HSE06 run on monoclinic Cu₂CdGeSSe₃ (No. 8), external pressure of 1 GPa finished: V/N = 22 Å^3/atom
r2SCAN run on Mg4ZnO5 (Immm), at 4 GPa finished: d_max from Mg to its first coordination shell = 2.092 Å, ΔV/V_0 = -2.163 %
PBEsol run on cubic TaRuAs (No. 216), biaxially strained by +3% in the (111) plane finished: V/N = 18 Å^3/atom
SCAN run on tetragonal Ti₂Nb₂Ru (No. 139) finished: N(E) within ~0.2 eV of E_F = 1.017 states/eV per atom
PBEsol run on tetragonal Mo₂Al (No. 139) finished: V/N = 15 Å^3/atom
HSE06 run on ScZn2 (P6/mmm) (remark: doubtful: it includes the strain energy of another functional's geometry) finished: formation enthalpy = -0.4 eV/atom
r2SCAN run on HfGeO4 (I41/amd) finished: density = 7.515 g cm⁻³, mean nearest-neighbour (NN) spacing = 1.804 Å, a = 6.671 Å, lattice parameter c = 6.258 Å, mean nearest-neighbour (NN) distance of germanium for a coordination number of 4 = 1.742 Å
AM05 run on rock-salt CsBr finished: V/N = 48 Å^3/atom